Crystal & Space group & Case & measured & Method & Remark & Result \\
\hline
orthorhombic Co1 Ru1 Ta1 Ti1 & Pmmm, No. 47 & Mn on the Ta site, 1 out of 8 & - & TM & doubtful: it includes the strain energy of another functional's geometry & substitution energy 0.10 eV \\
tetragonal Lu1 O4 P1 & P4/nbm, No. 125 & - & Lu1 O4 P1 (I41/amd): density 6.53 g/cm³ & r2SCAN & - & length of lattice vector a 5.357 Å; lattice parameter c 4.365 Å; crystallographic density Dx 7.156 g/cm^3; average distance from each atom to its closest neighbor 1.683 Å; average bond length from P to its 4 closest atoms 1.551 Å \\
Ca2AgO6At & R3 & neutral Ag vacancy, 40-atom cell, from the pure elements & - & HSE06 & doubtful: it includes the strain energy of another functional's geometry & E_f 1.55 eV \\
β-KP2SbSe6 & - & - & - & r2SCAN & - & calculated maximum gap around the Fermi energy 2.152 eV; calculated HOMO-LUMO gap 2.152 eV \\
Li2RaSiS4 & I-42m & neutral S-on-Si antisite, 32-atom cell, from the pure elements & - & PBEsol & - & E_f 4.53 eV \\
rhombohedral Ag2 Au2 In1 & R3m, No. 160 & neutral antisite Au on the Ag sublattice (next to 9 Ag and 3 Au), 35-atom supercell, referenced to the pure elements & - & AM05 & doubtful: it includes the strain energy of another functional's geometry & E_f -0.07 eV \\
tetragonal Hg1 Te3 Zn2 & I-4m2, No. 119 & (100) surface plane, 8.8 Å thick & - & Stillinger-Weber (force field) & - & γ_surf 0.60 J m-2 \\
trigonal C1 F2 Sc2 & P-3m1, No. 164 & Si on the C site, with 8.33% silicon & - & rVV10 & - & calculated maximum gap around the Fermi energy 0.614 eV; calculated HOMO-LUMO gap 0.614 eV \\
trigonal Al6 Cu3 Mn1 & P3m1, No. 156 & (11-20) surface plane, 8.2 Å thick & - & HSE06 & doubtful & near-EF spin polarization -28.56 % \\
chalcopyrite AgAlTe2 & - & Bi on the Al site, 1 out of 8 & - & HSE06 & - & substitution energy 1.82 eV \\
tetragonal In1 Sn5 Y8 & I-4, No. 82 & neutral Sn vacancy (site 2 of 2), periodic cell with 28 atoms & - & r2SCAN & doubtful: the average over energy may be far from the value at the Fermi level itself, and can even change the other way & N(E) within ~0.4 eV of EF 0.591 states/eV per atom \\
Ag3Al & C2/c & neutral Al-on-Ag antisite (next to 9 Ag and 3 Al), 32-atom cell, Ag-rich & - & LDA & doubtful: it includes the strain energy of another functional's geometry & E_f 0.22 eV \\
orthorhombic Cu1 La2 Pt4 Si3 & C222, No. 21 & - & - & r2SCAN & - & length of lattice vector a 6.071 Å; b lattice parameter 6.090 Å; lattice parameter c 9.895 Å \\
Sn4GeSe5 & I4 & (100) surface, 13.9 Å film & - & HISS & - & EA 3.83 eV \\
tetragonal Al4 Ir2 Ni1 Pt1 & P4mm, No. 99 & (110) surface plane, 4.2 Å thick & - & PBEsol & - & electron work function 4.99 eV \\
rhombohedral Ba4 O12 Ru3 Ta1 & R-3m, No. 166 & neutral O vacancy (next to 2 Ru), periodic cell with 40 atoms & - & r2SCAN+D3(BJ) & - & N(E) within ~0.4 eV of EF 0.277 states/eV per atom; near-EF spin polarization -68.18 %; net magnetic moment of the simulation cell (spin only) 5.998 μB; maximum spin magnetic moment on a single atom 1.115 μB \\
rhombohedral Ca1 La2 O6 Zr1 & R-3, No. 148 & (11-20) surface plane, 6.0 Å thick & - & HISS+SOC & - & ionization energy 6.60 eV \\
orthorhombic Ca2 Cu1 O3 & Immm, No. 71 & In on the Cu site, 1 out of 5 & - & PBEsol & - & substitution energy 0.63 eV \\
ScNi2Ga & Fm-3m & Hf substituting for Sc, 1 in 8 & - & LDA & - & N(E) within ~0.4 eV of EF 0.650 states/eV per atom \\
hexagonal YGaO3 & P6_3cm, No. 185 & - & - & evGW0@r2SCAN & - & calculated maximum gap around the Fermi energy 5.278 eV; calculated HOMO-LUMO gap 5.278 eV \\
Hf4ZnN2S & P-6m2 & - & - & r2SCAN & - & length of lattice vector a 3.270 Å; lattice parameter c 12.84 Å \\
tetragonal Ni1 Rh3 Zn4 & P4/mmm, No. 123 & Au on the Ni site, 1 out of 4 & - & PBEsol & - & substitution energy 0.04 eV \\
cubic Ge4 Ni1 Pt3 Ti4 & P-43m, No. 215 & - & - & PBEsol & - & calculated band gap 0.73 eV \\
orthorhombic Ga2 S1 Te2 & Imm2, No. 44 & (100) surface plane, 6.2 Å thick & - & HSE06 & - & calculated direct band gap 2.268 eV \\